| Compound | Symmetry | Case | Functional | Remark | Result |
|---|---|---|---|---|---|
| rutile tin dioxide | P4_2/mnm | Al substituting for Sn, charge 0, spin 1/2, about C2v symmetry, nucleus: Sn with 6 O at 2.06 to 2.11 Å, 4.8 Å from the atom with the most spin | DD-PBE0 on HSE06 geometries | - | integrated spin magnetization in the atom's Voronoi volume 0.000 electrons |
| monoclinic hafnium oxide | P2_1/c | Li in an interstitial position, charge 0, spin 1/2, about C1 symmetry, nucleus: Hf with 7 O at 2.03 to 2.25 Å, 3.65 Å from the atom with the most spin | DD-PBE0 on HSE06 geometries | this charge is never the stable one | integrated spin magnetization in the atom's Voronoi volume 0.008 electrons |
| low quartz (silica) | - | vacancy on the O sublattice, charge +1, spin 1/2, about C1 symmetry, nucleus: Si with 4 O at 1.58 to 1.82 Å, part of the defect, 4.45 Å from the atom with the most spin | r2SCAN on HSE06 geometries | this charge is never the stable one | integrated spin magnetization in the atom's Voronoi volume 0.002 electrons |
| β-Si3N4 | P63/m | C on Si's site next to O on N's site, charge 0, spin 1/2, on the N site with 3 Si at a mean 1.73 Å, about Cs symmetry, nucleus: Si with 4 N at 1.72 to 1.76 Å, 2.72 Å from the atom with the most spin, mean of 2 alike | DFT-HSE06 | - | integrated spin magnetization in the atom's Voronoi volume 0.011 electrons; atomic s spin population ρs (PAW sphere) 0.004 electrons; PAW-sphere p spin population of the atom 0.004 electrons; d-projected spin magnetization within the atom's PAW sphere 0.002 electrons |
| Si2N2O | Cmc21 | N on O's site next to interstitial H, charge +1, spin 1/2, about Cs symmetry, nucleus: Si with 1 O at 1.62 Å and 3 N at 1.71 to 1.74 Å, 3.64 Å from the atom with the most spin, mean of 2 alike | DFT-HSE06 | - | integrated spin magnetization in the atom's Voronoi volume -0.001 electrons; atomic s spin population ρs (PAW sphere) -0.001 electrons; PAW-sphere p spin population of the atom -0.001 electrons |
| bixbyite indium oxide | Ia-3 | Fe substituting for In, charge 0, spin 5/2, on the In site with 6 O at a mean 2.19 Å, about C2 symmetry, nucleus: Fe with 6 O at 2.02 to 2.16 Å, part of the defect and with the most spin | r2SCAN on HSE06 geometries | - | integrated spin magnetization in the atom's Voronoi volume 4.198 electrons |
| diamond cubic silicon | Fd-3m | substitutional Al atom next to a substitutional Au atom, charge -1, spin 1/2, about Cs symmetry, nucleus: Si with 4 Si at 2.32 to 2.36 Å, 4.7 Å from the atom with the most spin, mean of 2 alike | r2SCAN on HSE06 geometries | - | integrated spin magnetization in the atom's Voronoi volume 0.018 electrons |
| zinc-blende Si0.5Ge0.5 | - | germanium–silicon divacancy, an ordered alloy, charge -1, spin 1/2, about C1 symmetry, nucleus: Si with 3 Ge at 2.41 to 2.50 Å, 4.42 Å from the atom with the most spin | DFT-HSE06 | the ground state is unsure; sensitive to the k-mesh | integrated spin magnetization in the atom's Voronoi volume 0.052 electrons; atomic s spin population ρs (PAW sphere) 0.010 electrons; PAW-sphere p spin population of the atom 0.016 electrons; d-projected spin magnetization within the atom's PAW sphere -0.001 electrons |
| 4H-silicon carbide | - | P substituting for Si next to a vacancy on the Si sublattice, 4H polytype, charge -1, spin 1, on the hexagonal site of Si and the quasi-cubic site of Si, about Cs symmetry, nucleus: P with 4 C at 1.69 to 1.86 Å, part of the defect, 3.73 Å from the atom with the most spin | r2SCAN on HSE06 geometries | - | integrated spin magnetization in the atom's Voronoi volume -0.001 electrons |
| cubic Y2O3 | Ia-3 | N on O's site, charge 0, spin 1/2, about C1 symmetry, nucleus: Y with 5 O at 2.22 to 2.33 Å and 1 N at 2.42 Å, 2.42 Å from the atom with the most spin | DD-PBE0 on HSE06 geometries | - | integrated spin magnetization in the atom's Voronoi volume 0.038 electrons |